Simulation summary

r²SCAN on r²SCAN+rVV10 geometries predicts that adsorbed atomic O on amorphous SiO₂ with 4.1 OH groups/nm² (adsorption density 0.69 nm⁻²) (remark: one small patch, and a learned potential made the glass; the surface is metastable, as it has a lower form; a bond of the surface opens) has a shift of the vacuum level by the adsorbate (relative to the adsorbate-free surface) of -0.06 eV.
r²SCAN on r²SCAN+rVV10 geometries gives intact adsorbed MeOH on hydroxylated α-Al2O3(0001), with 15.3 bridging OH per nm² (coverage 0.73 per nm²) a shift of the vacuum level by the adsorbate (relative to the adsorbate-free surface) of 0.16 eV.